| compound | symmetry | system | method | remark | result |
|---|---|---|---|---|---|
| rhombohedral ZnInGaO₄ (indium gallium zinc oxide) | R3m | Er dopant on an In site, ordered structure, neutral defects, concentration 1 × 10²⁰ cm⁻³, directionally averaged | r2SCAN + T-matrix and Boltzmann transport | this method missed its lab check; the real, disordered material conducts heat much less well | thermal conductivity (lattice part, 200 K) 36.9 W m⁻¹ K⁻¹; thermal conductivity (lattice part, 400 K) 15.8 W m⁻¹ K⁻¹; thermal conductivity (lattice part, 600 K) 10.2 W m⁻¹ K⁻¹ |
| amorphous indium zinc oxide with an atomic In:Zn ratio of 1:2 | - | O atom (of a hydroxyl; neighbours Zn at 2.04 Å (which has 4 O), In at 2.17 Å (4 O), In at 2.35 Å (6 O); H at 1.004 Å; 1.0 Å from the defect) at an O vacancy holding two H (charge +2; as one H on metal and a hydroxyl; the missing O was bonded to 2 In and 2 Zn; nearest metals Zn at 2.0 Å, In at 2.1 Å, In at 2.6 Å, Zn at 3.0 Å and Zn at 3.0 Å) | HSE06 on r2SCAN geometries | such values missed their lab check; a learned potential made the glass; the sign means little, as η is near 1 | ¹⁷O NMR quadrupolar coupling parameter C_Q 4.37 MHz; EFG tensor asymmetry 1 |
| W(CO)6 adsorbed on α-cristobalite SiO2(101) with 4.9 single silanols per nm² | - | coverage 0.61 per nm², intact | r2SCAN+rVV10 | - | d_min(O_ads···H_surf), nonbonded 2.49 Å |
| reaction MnBr(CO)₄(g) + e⁻ → MnBr(CO)₃(g) + CO⁺(g) + 2e⁻ | - | - | B2GP-PLYP-D3(BJ)//ωB97X-D3(BJ) | not checked against measurements | thermochemical onset at 0 K 15.30 eV |
| ZrO₂ in the tetragonal P42/nmc structure with Ba replacing 6.25% of the cations, charge-balanced by vacancies on 3.12% of the O sites | - | in-plane lattice fixed to the polar phase's (111) plane at 0% biaxial strain, most stable orientation of this phase, one Zr₃₀Ba₂O₆₂ special quasirandom structure | DFT-LDA | not checked against measurements; the tetragonal cell is distorted, and is tetragonal only on average | calculated band gap (counting any defect levels) 3.60 eV |
| gas-phase dissociation Ta(NtBu)(NEt2)3 → Ta(NtBu)(NEt2)2 + NEt2 | - | - | ωB97M-V//ωB97X-D3(BJ) | not checked against measurements | dissociation energy at 0 K 3.98 eV |
| Si(100)-(2×1) with coadsorbed OH and H (one pair per dimer, all OH along one edge of the dimer row) | - | band of the symmetric C-H stretch of CH3 bonded to C (3 modes per cell) at the reacting site after the step O-H* + Hf(NEtMe)4 → O-Hf(NEtMe)3* + HNEtMe, cell area 1.2 nm² | rev-vdW-DF2 | the product may have lower forms | intensity-weighted harmonic frequency ΣI_iω_i/ΣI_i 2933 cm^-1 |
| the reaction SiH3N(CH3)2* → N(CH3)2* + SiH3* on Co/Si-terminated CoSi(100) | - | - | RPBE//rev-vdW-DF2 | it probably has a faster way to split | E_a from the adsorbed reactant 1.05 eV; apparent activation barrier, referenced to the gas-phase reactant 0.24 eV |
| nitrogen vacancy point defect sitting on the 180° wall between polar domains, wall plane (101̄0), in AlN with the wurtzite (B4) structure | - | +4% in-plane (0001) biaxial strain, zigzag inversion domain wall IDB*, charge +1, wall coverage of one defect per 94 Å², sideways motion with the wall held flat | r2SCAN+rVV10 | not checked against measurements; uncorrected for its images' field, which can attract the wall | barrier to the wall stepping through the defect in the more favourable direction 1.744 eV; activation energy for the domain wall to step through the defect (harder direction) 1.916 eV; E_a for domain-wall motion past the defect (overall, easy direction) 2.165 eV; highest overall energy barrier for domain-wall motion past the defect in the harder direction 2.180 eV |
| amorphous indium gallium oxide with an atomic In:Ga ratio of 1:1 | - | Ga atom (bonded to 4 O; to 5 O without the defect; 2.44 Å from the defect) at interstitial H (charge -1; as a hydroxyl; nearest metals Ga at 2.4 Å, Ga at 2.4 Å, Ga at 2.6 Å, In at 2.9 Å and In at 3.1 Å) | r2SCAN meta-GGA | such values missed their lab check; a learned potential made the glass; it may ionize in a larger cell; metals trap two of the electrons, and in HSE06 such forms are almost never as stable as charge +1; includes a lasting rearrangement of the glass | NQCC C_Q for Ga-71 8.7 MHz; EFG tensor asymmetry 0.40 |
| 4H-silicon carbide | - | W interstitial, 4H polytype, charge +1, spin 1/2, about C3v symmetry, nucleus: W with 6 C at 2.19 to 2.31 Å and 6 Si at 2.21 to 2.55 Å, part of the defect and with the most spin | r2SCAN on HSE06 geometries | - | N↑ − N↓ in the atom's Voronoi cell 0.516 electrons |
| Ni impurity at the (101̄2) symmetric tilt boundary with [12̄10] tilt axis in hexagonal close-packed Ru | - | solute at the most compressed Ru site of the GB, 1 atom per 0.69 nm² | r2SCAN meta-GGA | this method missed its lab check | segregation energy relative to a substitutional site in bulk Ru (negative = favorable segregation) -0.56 eV |
| hexagonal germanium dioxide | - | Cr dopant on a Ge site | DD-RSH-CAM | - | distance between Cr and its nearest neighbor O in the +2 charge state 1.59 Å; displacement of Cr from the lattice site in charge state +2 0.06 Å; distance between Cr and its nearest neighbor O in the +1 charge state 1.65 Å; displacement of Cr from the lattice site in charge state +1 0.02 Å; distance between Cr and its nearest neighbor O in the 0 charge state 1.73 Å; displacement of Cr from the lattice site in charge state 0 0.00 Å |
| organosilicate glass (SiCOH) with CH2 as a quarter of its bridges (modelled as Si32C16O48H32) | - | reaction Si-O + H2O → Si-OH + H-O of one molecule with one Si-O bond, at one 1.63 Å bond picked for a low transition state, with the attacked Si bonded to 3 O and 1 C, and the leaving O to 2 Si at an angle of 138° to the bond, before the molecule comes | r2SCAN+rVV10 | the glass is a bond-switching model | attacked-Si Bader charge 3.14 e; Bader charge of the leaving oxygen -1.64 e |
| wurtzite gallium nitride | P6₃mc | N vacancy, spin state with total moment 1 μB for defect charge +2 and 0 μB for defect charge +1 | r2SCAN meta-GGA | one charge is never the lowest (negative U); one charge would lose its carrier to a band; from an extrapolated curve; such barriers missed their lab check, and real ones can be far lower | classical barrier for electron capture at charge state +2 (configuration-coordinate diagram) 0.81 eV; electron capture barrier from Marcus theory (initial charge state +2) 0.99 eV; ΔE_b for h⁺ capture (Marcus), initial charge state +1 0.26 eV |
| reaction ScCp3(g) + 6 [AlH(CH3)2]2(g) → Al3Sc(s) + 3 AlCp(g) + 6 Al(CH3)3(g) + 3 H2(g) + 6 CH4(g) | - | - | rev-vdW-DF2 | this method missed its lab check, putting depositions too far uphill | ΔE_el for the reaction 3.41 eV; thermodynamic driving force as ΔG of reaction at 200 °C, each gas at 1 bar -3.58 eV; thermodynamic driving force as ΔG of reaction at 300 °C, each gas at 1 bar -5.00 eV; thermodynamic driving force as ΔG of reaction at 400 °C, each gas at 1 bar -6.40 eV |